1. Pd3Bi (I4/mmm, #139): DFT-r2SCAN Bi-site V_zz -4.10 ×10²¹ V/m², electric field gradient asymmetry η at the bismuth nucleus 0.00, magnitude of the Bi quadrupole coupling constant 41.8 MHz, Bi NQR frequency ν_NQR (highest line) 6.97 MHz
2. TiPd6Pt (P4/mmm, #123): DFT-r2SCAN C11 317 GPa, C12 108 GPa, C13 176 GPa, C33 254 GPa, C44 93.2 GPa, C66 32.9 GPa